1. InGaZnO4 [R3m], +1% biaxial strain in the (0001) plane: DFT-PBE (remark: doubtful) reciprocal of the direction-averaged inverse hole effective mass 0.971 mₑ
2. HfMoCN [P-6], at 12 GPa: WC density of states within about 0.4 eV of the Fermi energy 0.308 states/eV per atom
3. MgScGaSnN4 [Pm], +3.6% biaxial strain in the (100) plane: DFT-PBEsol maximum distance from N to its first-shell neighbors 2.170 angstrom, ε⊥ (normal to the (100) plane) -4.314 %
4. AuIn5S8 [F-43m], on the lattice of AgIn5S8: DFT-PBEsol average nearest-neighbor distance 2.510 angstrom, average Au-site bond length (4 nearest neighbors) 2.449 angstrom